Simulation summary

Q: What does PBEsol on HSE06 geometries give for the Ti-Mg pair (Ti_Hf–Mg_Hf) in ferroelectric orthorhombic HfO2 (charge -1, spin 1/2, about C1 symmetry, nucleus: O with 2 Hf at 2.00 to 2.08 Å and 1 Mg at 2.14 Å, 2.66 Å from the atom with the most spin) (remark: this charge is never the stable one; the electron may be partly the host's own)?
A: The isotropic ¹⁷O hyperfine coupling a is -6.24 MHz, the axial ¹⁷O hyperfine coupling b (A∥ = a + 2b) is -15.5 MHz, the quadrupole coupling eQVzz/h of ¹⁷O is -0.30 MHz and the net spin on the atom (in its Voronoi cell) is 0.100 electrons.

Task: estimate the HSE06 result for the Zn-C pair (Zn_Al–C_Al) in alpha-Al2O3 in R-3c (charge +1, spin 1/2, about C1 symmetry, nucleus: O with 3 Al at 1.77 to 1.87 Å, 2.58 Å from the atom with the most spin).
Answer: isotropic ¹⁷O hyperfine coupling a -9.89 MHz, axial ¹⁷O hyperfine coupling b (A∥ = a + 2b) -7.04 MHz, quadrupole coupling eQVzz/h of ¹⁷O 3.92 MHz, field-gradient asymmetry η 0.24, net spin on the atom (in its Voronoi cell) 0.038 electrons and net s spin on the atom (in its PAW sphere) 0.002 electrons

Task: estimate the DD-PBE0 on HSE06 geometries result for the N-La pair (N_O–La_Zr) in monoclinic ZrO2 in P21/c (charge -1, spin 1/2, on the O site with 4 Zr at a mean 2.21 Å, about C1 symmetry, nucleus: O with 3 Zr at 2.05 to 2.17 Å, 2.85 Å from the atom with the most spin) (remark: this charge is never the stable one).
Answer: isotropic ¹⁷O hyperfine coupling a -6.65 MHz, axial ¹⁷O hyperfine coupling b (A∥ = a + 2b) -4.90 MHz, quadrupole coupling eQVzz/h of ¹⁷O -0.59 MHz and net spin on the atom (in its Voronoi cell) 0.029 electrons